Simulation summary

formula & symmetry & case & functional & remark & result \\
\hline
(111) face of TiN with NH filling all positions of the missing next nitrogen layer & - & Xe atom (no bond to the surface) of reacted XeF2 (split into Xe (with no bond to the surface) and 2 × F (on Ti)), 1.08 nm⁻² coverage & r2SCAN on r2SCAN+rVV10 geometries & an idealized termination; other products may be lower & Bader charge on Xe in the ground state 0.02 e \\
In-Ga-Zn oxide (amorphous, 2:1:2 metal atomic ratio) & - & O atom (bonded to 2 In and 1 Ga; 3.70 Å from the defect) at an O vacancy holding one H (charge +1; as H on metal; the missing O was bonded to 1 Ga and 3 Zn; nearest metals Zn at 2.0 Å, Zn at 2.2 Å, Ga at 2.3 Å, Zn at 2.7 Å and Zn at 3.3 Å) & r²SCAN & not checked against measurements; a learned potential made the glass; without the cell's charged background, about 0.2 eV higher per unit of positive charge; with the core hole its sign may differ & ΔE$_{B}$(O 1s, initial state) with respect to the pristine-film O average 0.11 eV; defect-induced initial-state shift in the O 1s binding energy of the same atom 0.04 eV \\
threefold-coordinated C atom (Si_3≡C•) near the interface of SiO$_{2}$ on polar 4H-SiC faces & - & 0.8 Å into the 4H-SiC from interface 2, the C face, (000-1), of 4H-SiC against SiO2, total charge +1, reaction: C-F → bare C + F in a nearby bond & r²SCAN & one path at one site in one model; not checked against measurements & E$_{TS}$ − E$_{FS}$ 0.22 eV \\
Si(100)-(2×1), with one F on each dimer atom & - & etch step (*Si)2(*SiF)SiF + F2(g) → (*Si)2SiF2 + *SiF2 (F2 breaking the Si-Si dimer bond; doped with P; P in place of a subsurface Si, two bonds from the site), 1.18 nm² cell & HSE06-D3(BJ)//r2SCAN+rVV10 & a state is metallic, and so sensitive to the k-mesh; its electronic state is in doubt; its k-points omit Γ, so the gap may be too wide & computed electronic gap of the starting thin slab model, counting surface states 0.00 eV \\
rocksalt lead monoselenide & Fm$\bar{3}$m & substitutional Sb impurity at the Pb site, under the most favourable growth conditions for the dopant, Δμ_Sb = 0 eV and Δμ_Pb = -0.85 eV relative to the elemental phases & r2SCAN+rVV10 with HSE06 band edges + a hydrogenic model with r2SCAN's band mass & not checked against measurements & defect formation energy ΔH$_{D}$,q (q = 0, E$_{F}$ = E$_{V}$) 0.62 eV \\
molybdenite (moly disulfide) & P6$_{3}$/mmc & substitutional Se impurity at the S site adjacent to a substitutional Ti impurity at the Mo site, 2H polytype, at the measured lattice, charge -2, atom: Se with 1 Ti at 2.52 Å, 2 Mo at 2.52 Å and 7 S at 3.18 to 3.22 Å, part of the defect & r2SCAN ΔSCF & such values missed their lab check, which had only other elements & ΔE$_{B}$(Se 3d) relative to Se_S (q = 0) -1.27 eV; Se 3d BE shift due to initial-state effects, relative to the Se-on-S defect at q = 0 -1.28 eV; final-state component of the Se 3d CLS (vs. Se_S with q = 0) 0.01 eV \\
zincblende indium monophosphide & - & substitutional Sn impurity at the In site adjacent to the P vacancy, minimum-energy configuration at every charge state & DD-r2SCAN & - & Ω$_{rel}$ at q = 0 -13.8 Å³; min. slope of formation energy vs. (001) biaxial tensile strain across orientational variants of the defect, charge 0 10 meV/%; biaxial strain coefficient of the defect formation energy ((001) plane, tensile positive), highest value over all orientations, charge state 0 148 meV/%; strain derivative of the defect formation energy for uniaxial stress along [110] (tensile strain positive), charge state 0, minimum over defect orientations -23 meV/%; dE_f/dε for uniaxial stress ∥ [110] (ε > 0 in tension, q = 0, max. over orientations) 126 meV/% \\
gaseous Mo(cod)(CO)2 & - & name: dicarbonyl(1,5-cyclooctadiene)molybdenum & G0W0@ωB97X-D3(BJ)//ωB97X-D3(BJ) & not checked against measurements & BE of occupied level 13 (levels counted from the highest, degeneracies grouped) 14.2 eV; BE of occupied level 14 (levels counted from the highest, degeneracies grouped) 14.4 eV; BE of occupied level 15 (levels counted from the highest, degeneracies grouped) 14.8 eV; BE of occupied level 16 (levels counted from the highest, degeneracies grouped) 15.6 eV; BE of occupied level 17 (levels counted from the highest, degeneracies grouped) 16.6 eV; BE of occupied level 18 (levels counted from the highest, degeneracies grouped) 17.3 eV \\
aqueous [Zr(C5HF6O2)(OH)3(H2O)] & - & distorted octahedral, singlet, ligand bound by 2 carbonyl O; ligand, in any protonation state: hexafluoroacetylacetonate & B3LYP-D4/C-PCM with no outer waters & - & shortest bond length from Zr to the ligand's carbonyl O 2.239 Å; longest bond length from Zr to the ligand's carbonyl O 2.249 Å; shortest Zr–O(hydroxide) distance 1.982 Å; longest Zr–OH bond length 2.001 Å; Zr–OH2 bond length 2.341 Å \\
monoclinic zirconium(IV) oxide & P2$_{1}$/c & substitutional Si impurity at the Zr site adjacent to a substitutional Ta impurity at the Zr site, q = +1 & r²SCAN & - & Bader charge on a single O atom at 3.1 Å from the defect centre -1.26 e; Bader charge on a single O atom at 3.4 Å from the defect centre -1.30 e; Bader charge on a single O atom at 3.6 Å from the defect centre -1.48 e; Bader charge on a single O atom at 3.7 Å from the defect centre -1.28 e; Bader charge on a single O atom at 3.8 Å from the defect centre -1.26 e; Bader charge on a single Zr atom at 4.0 Å from the defect centre 2.67 e \\
gas-phase protolysis Cu(P(CH3)3)(acac) + N2H4 → Cu(P(CH3)3)(NH2NH) + Hacac & - & Hacac: acetylacetone (enol), acac: acetylacetonate & r2SCAN-D4//ωB97X-D3(BJ) & the same calculation in ωB97M-V missed its lab check on transition metals' reaction enthalpies & enthalpy change of the reaction at 298 K 115.1 kJ mol⁻¹ \\
hafnium(III) nitride & Fm$\bar{3}$m & isolated [100] wire in vacuum, 0.62 nm in diameter,, longitudinal transport at 300 K, one 12-atom Hf$_{6}$N$_{6}$ unit per period & RPBE on rescaled r2SCAN geometries & not checked against measurements & ballistic Landauer conductance 4.99 G₀; ballistic conductance per unit cross-sectional area 1.24 ×10¹⁵ S/m²; per-area ballistic conductance ratio (G/A)/(G/A)_bulk 1.19; conductivity relative to bulk at the same constant relaxation time 0.834 \\
amorphous In-Ga oxide (In:Ga = 1:5) & - & O atom (bonded to 1 In and 2 Ga; to 1 In and 1 Ga without the defect; 2.79 Å from the defect) at an O vacancy (charge +2; the missing O was bonded to 4 Ga; nearest metals Ga at 2.2 Å, Ga at 2.3 Å, Ga at 3.1 Å, Ga at 3.1 Å and Ga at 3.1 Å) & LAK on r2SCAN geometries & such values missed their lab check; a learned potential made the glass; includes a lasting rearrangement of the glass & electric quadrupole coupling constant C_Q of the O-17 nucleus 6.24 MHz \\
c-diindium trioxide & - & indium–oxygen divacancy, In site with 6 O ligands, mean bond length 2.19 Å, net spin moment 1 μB when the charge is 0 and 0 μB when it is -1 & HISS + one-dimensional multiphonon theory with HSE06 coupling & one charge is never the lowest (negative U); the host also self-traps holes; from an extrapolated curve; near or past the s-wave limit, so it only shows fast capture; such values missed their lab check badly, and real capture can be far faster & hole capture cross-section σ$_{p}$ at room temperature via direct multiphonon emission, defect charge q = -1 before capture 1.5e-14 cm² \\
aqueous-phase ligand exchange [VO(H$_{2}$O)$_{5}$]²⁺ + C$_{6}$H$_{5}$O$_{7}$³⁻ → [VO(C$_{6}$H$_{5}$O$_{7}$)(H$_{2}$O)$_{2}$]⁻ + 3 H$_{2}$O & - & ligand, in any protonation state: citrate & LC-ωPBE-D3(BJ)/SMD//B3LYP-D4 with no outer waters & the same calculation in ωB97M-V/SMD missed its lab check; the method's mean absolute error on like measurements is 10.4 log units & log10 of the complex formation constant at 25 °C 31.3 \\
hydroxylated α-Al2O3(0001), with 15.3 bridging OH per nm² & - & reaction O-H* + Mg(EtCp)2 → O-Mg(EtCp)* + EtCpH (first ligand exchange), 1.37 nm² cell & r2SCAN+rVV10 & - & zero-point energy correction to the activation barrier from the adsorbed state -0.14 eV; ZPE correction to the TS energy (relative to separated reactants) -0.01 eV; ΔZPVE from isolated reactants to isolated products -0.03 eV \\
non-crystalline GeSe & - & reaction Ge-Se + H2 → Ge-H + H-Se of one molecule with one Ge-Se bond, site selected as typical, Ge–Se distance 2.52 Å, first shell of 3 Se for the attacked Ge and 2 Ge for the leaving Se, Ge–Se–Ge = 109° & PBE0-D3(BJ) on r2SCAN+rVV10 geometries & a learned potential made the glass; the attacked bond doesn't fully break & computed E$_{LUMO}$ − E$_{HOMO}$ at Γ for the TS cell 2.02 eV; computed Γ-point band gap of the product supercell 1.94 eV \\
α-quartz SiO2 & P3221 & Hf on Si's site next to Hf on Si's site, charge +1, spin 1/2, about C1 symmetry, nucleus: Si with 4 O at 1.61 Å, 4.22 Å from the atom with the most spin & r2SCAN on HSE06 geometries & the isotropic part lacks core polarization & Si-29 contact hyperfine constant -0.52 MHz; ²⁹Si anisotropic HFCC A$_{aniso}$ (A∥ = A$_{iso}$ + 2A_aniso) -0.26 MHz \\
incoming F atom adsorbed on Rh(111) with 9.9 F per nm² already on the surface & - & 1.01 nm² of surface per periodic cell & rev-vdW-DF2 & this method missed its lab check on clean surfaces & chemisorption or physisorption energy (negative if bound) -3.05 eV; ΔE$_{ads}$ relative to the clean surface (positive = weaker adsorption) 0.72 eV \\
amorphous oxide of In and Zn in the atomic ratio 1:2 & - & Zn atom (bonded to 4 O at 1.93 to 2.10 Å), sample 6, generated by quenching, no defect introduced & HSE06 on r2SCAN geometries & such values missed their lab check; a learned potential made the glass; the sign means little, as η is near 1 & ⁶⁷Zn quadrupolar coupling constant C_Q 17.2 MHz \\
the reaction MoOBr* → MoBr* + O* on Si-terminated Mo3Si(110) precovered with 17.7 Si per nm² & - & 1.35 nm² cell & RPBE//rev-vdW-DF2 & the surface itself rearranges; an adsorbed state may be short-lived; the saddle has no imaginary mode on a rigid slab; the search may have missed a lower arrangement of the layer & E$_{a}$,rev (from separately adsorbed products) 1.41 eV \\
platinum monosilicide & Pnma & interstitial O & r²SCAN & not checked against measurements; a lower pair with a displaced host atom isn't counted; the crystal distorts easily, so it may depend on the cell; may depend on the cell's size & formation energy above that of the most favorable O site, at the Pt-rich extreme where the formation energy of a native defect falls to zero 1.62 eV; formation energy above that of the most favorable O site, at the Si-rich extreme where the formation energy of a native defect falls to zero 2.18 eV; formation energy relative to the most stable O site, at the midpoint of the chemical potential range 1.90 eV \\
aqueous-phase oxidation of the Si-H bond of an edge Si(OH)-H unit of a Si₁₀ cage cut from crystalline silicon and terminated with H, as on Si(100), by NH$_{3}$-containing H$_{2}$O$_{2}$ & - & microsolvated by 3 additional waters, 1 M etchant with its components preassociated, oxidation via a stepwise route & ωB97M-V/SMD//B3LYP-D4 & this method missed its lab check; probably too high, as this functional overestimates saddles with a long O-O bond & ΔE$_{el}$ of the second saddle point vs. separated reactants, H-O forms, Si-H breaks, O-O breaks and H transfer 14.2 kJ mol⁻¹ \\
amorphous In-Ga-Zn oxide (In:Ga:Zn = 1:3:2) & - & O atom (bonded to 2 Ga and 1 Zn at 1.84 to 1.98 Å), defect-free, quenched sample 8 & HSE06 on r2SCAN geometries & such values missed their lab check; a learned potential made the glass & electric quadrupole coupling constant C_Q of the O-17 nucleus 5.89 MHz \\